Simulation summary

Calculations on the gas-phase reaction Ni(CO)3(PH3) → Ni(CO)2(PH3) + CO with a collision-limit estimate on ωB97M(2)//PBE0-D3(BJ) (remark: not checked against measurements) yield a log10 of an upper bound on the high-pressure rate constant in s⁻¹ at 200 °C of 0.7, a log10 of an upper bound on the high-pressure rate constant in s⁻¹ at 300 °C of 3.8 and a log10 of an upper bound on the high-pressure rate constant in s⁻¹ at 400 °C of 6.0.
Calculations on an isolated pair of neutral Zr and Mo atoms (lowest electronic state found, relative to the separate atoms) with scalar-relativistic r²SCAN (remark: not checked against measurements) yield a pair interaction energy at an interatomic distance of 0.7 Å of 822.7 eV, a pair interaction energy at an interatomic distance of 0.8 Å of 503.9 eV and a pair interaction energy at an interatomic distance of 0.9 Å of 305.6 eV.
With rev-vdW-DF2//r²SCAN+rVV10, we obtain for the reaction Hf(NMe2)4 → Hf(NMe2)3* + NMe2* (Hf(NMe2)4 = tetrakis(dimethylamido)hafnium) at a full inhibitor layer of ethanol (bound by EtOH → C2H5O* + ½ H2; 5.9 per nm²), less one molecule per cell, on Mo (110), bare (simulation cell cross-section 1.54 nm²) (remark: not checked against measurements; the inhibitors move aside, over an unknown barrier; the reference layer relaxed to a lower form) a TS energy relative to separated reactants of 2.24 eV, an activation energy from the adsorbed state of 2.79 eV and a ΔE_TS = E_TS(with inhibitor) − E_TS(without inhibitor), best site on each surface of 4.98 eV.
With DD-PBE0 on r²SCAN+rVV10 geometries, we obtain for CaTiO3 (perovskite, 8 f.u.) with La-for-Ca substitution (×2) and Ca vacancy (×1) (minimum-energy arrangement among those tried, cell and ions relaxed to zero stress, Pmm2) (remark: not checked against measurements) a calculated energy band gap of 4.02 eV.